Computed values

When Ti₅N₂ [No. 15] is calculated with r²SCAN, for the best-conducting or the mean polarisation (remark: above a zero of ε1 at 0.30 eV that is too damped to count), the lowest plasmon energy for the electric field along the most conductive direction or averaged over directions is 14.04 eV. When Po₂Te [No. 12] is calculated with r2SCAN, the a-axis plasma energy ħω_p is 0.91 eV, the plasma frequency along the b axis is 0.96 eV and the ω_p,c is 0.37 eV.